{"formula": "C17H16N2O", "sg": "P1", "xc": "r²SCAN+rVV10", "nearest neighbours (H–O) [Å]": 0.97, "nearest neighbours (H–N) [Å]": 1.02, "nearest neighbours (C–H) [Å]": 1.08, "nearest neighbours (C–N) [Å]": 1.15, "nearest neighbours (C–C) [Å]": 1.39}
{"formula": "PaHg2Br4", "sg": "C2/m", "xc": "r²SCAN+rVV10", "electron effective mass [electron masses]": 20.00}
{"formula": "Ni2RbSe3", "sg": "R-3m", "xc": "r2SCAN", "mean Bader basin volume (Rb) [Å³]": 28.9, "mean Bader basin volume (Ni) [Å³]": 13.3, "mean Bader basin volume (Se) [Å³]": 29.7}
{"formula": "RhNb6Ti2", "sg": "C2/m", "xc": "r2SCAN", "field gradient Vzz (Ti) [×10²¹ V/m²]": 1.58, "field gradient's asymmetry (Ti)": 0.45, "quadrupole coupling size (Ti) [MHz]": 9.42, "highest NQR line (Ti) [MHz]": 1.98, "field gradient Vzz (Rh) [×10²¹ V/m²]": 4.82, "field gradient's asymmetry (Rh)": 0.88}
{"formula": "Heusler Pd2ZrAl", "sg": "Fm-3m", "xc": "r2SCAN", "states at the Fermi level [per eV per atom]": 0.64}
{"formula": "Pb3Zr5", "sg": "P6_3/mcm", "xc": "r2SCAN", "remark": "metallic, and in good metals electrons carry most of the heat", "bulk over shear modulus": 2.29, "longitudinal sound speed [km/s]": 4.18, "transverse sound speed [km/s]": 2.19, "mean sound speed [km/s]": 2.45, "Debye temperature [K]": 255, "minimum lattice thermal conductivity [W/(m K)]": 0.58}
{"formula": "GaGd3O", "sg": "Pm-3m", "xc": "r2SCAN", "formation energy [eV per atom]": -1.48}
{"formula": "InTi4Zr", "sg": "Cmmm", "xc": "r2SCAN", "interband ε2 (3 eV)": 14, "interband ε2 (5 eV)": 6.8}
{"formula": "Sn2InAgSe6", "sg": "C2/c", "xc": "r²SCAN+rVV10", "electrons per atom (filled shells, Ag 4d)": 9.8, "band centre from the valence band top (filled shells, Ag 4d) [eV]": -3.32, "electrons per atom (filled shells, In 5s)": 1.0, "band centre from the valence band top (filled shells, In 5s) [eV]": -6.23, "electrons per atom (filled shells, In 5p)": 1.6, "electrons per atom (filled shells, Sn 5s)": 1.3}
{"formula": "Nb2O5 (diniobium pentoxide)", "sg": "C2", "measured": "Nb2O5 (orthorhombic, Pbam): band gap 3.5 eV; Nb2O5 (phase not stated): band gap 3.48 eV", "xc": "HSE06", "calculated least direct gap [eV]": 3.89, "calculated band gap with spin-orbit coupling [eV]": 3.28}
{"formula": "Au3CaGe", "sg": "P4/nmm", "xc": "r2SCAN", "mean Bader basin volume (Ca) [Å³]": 14.5, "mean Bader basin volume (Au) [Å³]": 24.2, "mean Bader basin volume (Ge) [Å³]": 17.8}
{"formula": "In2SiF8", "sg": "C2/m", "xc": "r²SCAN+rVV10", "electron mass (along a) [m_e]": 0.37, "electron mass (along b) [m_e]": 0.71}
{"formula": "YAg6Zn6", "sg": "Immm", "xc": "r2SCAN", "bulk modulus [GPa]": 100}
{"formula": "PtCs4Te", "sg": "P4/mmm", "xc": "r2SCAN", "electron mass (in the ab plane) [m_e]": 0.42, "electron mass (along c) [m_e]": 0.56}
{"formula": "ZnAu4Ba8", "sg": "C2/m", "xc": "r2SCAN", "nearest neighbours (Au–Au) [Å]": 3.09, "nearest neighbours (Ba–Au) [Å]": 3.22, "nearest neighbours (Ba–Zn) [Å]": 3.66}
{"formula": "Y2SiO4S", "sg": "Pbcm", "xc": "r2SCAN", "elastic constant (C11) [GPa]": 157, "elastic constant (C12) [GPa]": 52.1, "elastic constant (C13) [GPa]": 31.1, "elastic constant (C22) [GPa]": 237, "elastic constant (C23) [GPa]": 57.8, "elastic constant (C33) [GPa]": 225}
{"formula": "PtPd5Sc4", "sg": "C2/m", "xc": "r2SCAN", "width of hyperbolic range [eV]": 0.00, "mean interband ε2 from 800 to 2500 nm": 35}
{"formula": "ordered ZrI1.5Cl1.5", "sg": "P-62m", "xc": "r²SCAN+rVV10", "nearest neighbours (Zr–Cl) [Å]": 2.58, "nearest neighbours (Zr–I) [Å]": 2.88}
{"formula": "TlNa6F12", "sg": "R-3", "xc": "r²SCAN with spin–orbit coupling", "magnetic anisotropy constant [MJ/m³]": -0.0029, "magnetic anisotropy energy [meV per magnetic atom]": -0.0008, "spin magnetisation [T]": 0.13}
{"formula": "Tc8N", "sg": "P-3m1", "xc": "r2SCAN", "unscreened plasma energy of free electrons [eV]": 5.30, "least unscreened plasma energy over polarisations [eV]": 4.90, "lowest plasmon [eV]": 11.30, "sunlight absorbed by an opaque piece [%]": 34, "daylight through a 10 nm film [%]": 11, "width of hyperbolic range [eV]": 0.00}
{"formula": "V5CuK4O15Cl", "sg": "P4", "xc": "r2SCAN", "electron density of states mass [m_e]": 11, "effective density of conduction states at 300 K [per cm³]": 9.1e+20, "distance to the next conduction band of its spin [eV]": 0.04, "distance to the conduction bottom of the other spin [eV]": 0.02, "hole mass [m_e]": 1.9, "hole density of states mass [m_e]": 4.1}
{"formula": "AgTaP2O8", "sg": "C2/m", "xc": "r2SCAN", "remark": "elastically unstable", "elastic constant (C44) [GPa]": 2.9, "elastic constant (C55) [GPa]": 48.8, "elastic constant (C66) [GPa]": 26.5, "elastic constant (C15) [GPa]": 43.9, "elastic constant (C25) [GPa]": 25.0, "elastic constant (C35) [GPa]": 35.5}
{"formula": "FeNi3Ac4O12", "sg": "P-1", "xc": "r²SCAN+U", "field gradient Vzz (Fe) [×10²¹ V/m²]": 0.55, "field gradient's asymmetry (Fe)": 0.03}
{"formula": "ordered Sr0.5Ca0.5Pd", "sg": "P4/mmm", "xc": "r2SCAN", "shear modulus [GPa]": 20.1, "Young's modulus [GPa]": 53.5, "Poisson ratio": 0.33, "density [g/cm³]": 6.03, "hydrostatic bulk modulus [GPa]": 52.8, "universal anisotropy index": 0.08}